{"formula": "Sr2RhTaO6", "sg": "I4/m", "xc": "r2SCAN", "effective mass of holes in the a–b plane [m_0]": 3.0, "m*_h,∥c [m_0]": 1.5}
{"formula": "CaCo5Zn7", "sg": "Imm2", "xc": "r2SCAN", "remark": "metallic, and in good metals electrons carry most of the heat", "K/G": 2.50, "longitudinal wave speed c_L [km/s]": 4.84, "transverse speed of sound [km/s]": 2.47, "mean sound velocity v_m [km/s]": 2.77, "Debye temperature T_D [K]": 344, "minimum lattice thermal conductivity [W/m·K]": 0.94}
{"formula": "Mg3Pd2AuIn3", "sg": "P-62m", "xc": "r2SCAN", "average atomic basin volume of magnesium from Bader analysis [Å^3]": 6.1, "average atomic basin volume of palladium from Bader analysis [Å^3]": 24.4, "average atomic basin volume of gold from Bader analysis [Å^3]": 31.6, "average atomic basin volume of indium from Bader analysis [Å^3]": 23.1}
{"formula": "dysprosium chromate(V) (DyCrO4)", "sg": "I4122", "xc": "r2SCAN+U", "effective mass of holes in the a–b plane [m_0]": 9.9, "m*_h,∥c [m_0]": 3.0}
{"formula": "Ce2NiO2Se2", "sg": "P-4m2", "xc": "r2SCAN", "Ce 5d partial density of states at the Fermi level per eV per Ce atom": 0.064, "Ce 4f partial density of states at the Fermi level per eV per Ce atom": 2.05, "Ni 3d partial density of states at the Fermi level per eV per Ni atom": 0.56, "O 2p partial density of states at the Fermi level per eV per O atom": 0.035, "Se 4p partial density of states at the Fermi level per eV per Se atom": 0.19}
{"formula": "LaAg12", "sg": "I4/mmm", "xc": "r2SCAN", "interband imaginary permittivity ε″ at 3 eV": 3.4, "interband imaginary permittivity ε″ at 5 eV": 4.4}
{"formula": "MgPd4In3", "sg": "I4/mmm", "xc": "r2SCAN", "R(450 nm) [%]": 35, "R(550 nm) [%]": 41, "R(633 nm) [%]": 74, "R(650 nm) [%]": 79}
{"formula": "Cs2AgAmBr6", "sg": "Fm-3m", "xc": "r2SCAN+rVV10", "magnetic moment per atom [μ_B/atom]": 0.00}
{"formula": "Pd2TeSe2", "sg": "P21/m", "xc": "r2SCAN", "formation enthalpy [eV per atom]": -0.23}
{"formula": "PbAl2O5", "sg": "Cmcm", "xc": "r2SCAN", "m*_h,∥c [m_0]": 0.75, "hole effective mass along b [m_0]": 5.0, "hole effective mass along a [m_0]": 7.7}
{"formula": "Tl5AsBr8", "sg": "F-43m", "xc": "r2SCAN+rVV10", "Br 4p orbital occupancy per atom": 5.3, "centroid of the occupied Br 4p PDOS (E_VBM = 0) [eV]": -2.16}
{"formula": "KTlBaF6", "sg": "P-31c", "xc": "r2SCAN shifted to the HSE06 gap", "E_onset (direct absorption, α = 1/μm) [eV]": 6.16, "calculated absorption onset relative to the band gap [eV]": 0.40, "E_onset (direct absorption, α = 10/μm) [eV]": 6.66, "α_direct at λ = 589 nm [per μm]": 0.00, "ideal solar cell efficiency for a 0.5 μm thick absorber with direct absorption only [%]": 0.0}
{"formula": "Y4SbTe2Se", "sg": "P2/m", "xc": "r2SCAN+rVV10", "D(E_F) [per eV per atom]": 0.43}
{"formula": "NbTcS4", "sg": "Pm", "xc": "r2SCAN+rVV10", "modulus of the technetium nuclear quadrupole coupling e²Qq/h [MHz]": 33.3, "highest NQR transition frequency for Tc [MHz]": 5.53}
{"formula": "Mg3HfCu8", "sg": "P3m1", "xc": "r2SCAN", "density of states at the Fermi level with spin-orbit coupling [per eV per atom]": 0.50, "atomization energy per atom with SOC [eV per atom]": 3.66}
{"formula": "MgHf4GaC2", "sg": "P-6m2", "xc": "r2SCAN", "D(E_F) [per eV per atom]": 0.39}
{"formula": "nickeline (nickel monoarsenide)", "sg": "P63/mmc", "xc": "r2SCAN", "R(450 nm) [%]": 44, "R(550 nm) [%]": 63, "R(633 nm) [%]": 67, "R(650 nm) [%]": 67}
{"formula": "K2TlPaSe4", "sg": "P2/m", "xc": "r2SCAN+rVV10 shifted to the HSE06 gap", "calculated absorption onset relative to the band gap [eV]": 0.72, "E_onset (direct absorption, α = 10/μm) [eV]": 2.89, "α_direct at λ = 589 nm [per μm]": 0.17, "ideal solar cell efficiency for a 0.5 μm thick absorber with direct absorption only [%]": 11.7}
{"formula": "K6CdTe4", "sg": "P63mc", "xc": "r2SCAN+rVV10", "∂E_g/∂p [meV/GPa]": -131, "calculated change in band gap per unit volumetric strain [eV]": 1.77, "calculated rate of change of the minimum vertical gap with the natural logarithm of volume [eV]": 1.77, "bulk modulus [GPa]": 13.5}
{"formula": "YNi2Zn9", "sg": "I41/amd", "xc": "r2SCAN", "average atomic basin volume of yttrium from Bader analysis [Å^3]": 16.4, "average atomic basin volume of nickel from Bader analysis [Å^3]": 13.8, "average atomic basin volume of zinc from Bader analysis [Å^3]": 14.4}
{"formula": "ZrPdAs", "sg": "P-62m", "xc": "r2SCAN", "R(450 nm) [%]": 46, "R(550 nm) [%]": 48, "R(633 nm) [%]": 47, "R(650 nm) [%]": 47}
{"formula": "Ca2ScAu2", "sg": "P4/mbm", "xc": "r2SCAN", "daylight transmittance of a 10 nm film [%]": 31, "spectral extent of optical hyperbolicity [eV]": 0.00, "average interband dielectric loss factor ε″ over the 800–2500 nm band": 40}
{"formula": "Ru(TeO3)2", "sg": "P21/c", "xc": "r2SCAN", "elastic stiffness constant C44 [GPa]": 36.6, "elastic stiffness constant C55 [GPa]": 17.5, "elastic stiffness constant C66 [GPa]": 13.6, "elastic stiffness constant C15 [GPa]": 5.7, "elastic stiffness constant C25 [GPa]": -0.6, "elastic stiffness constant C35 [GPa]": 9.4}
{"formula": "MnZn", "sg": "P4/nmm", "xc": "r2SCAN", "spectral extent of optical hyperbolicity [eV]": 0.00, "average interband dielectric loss factor ε″ over the 800–2500 nm band": 31}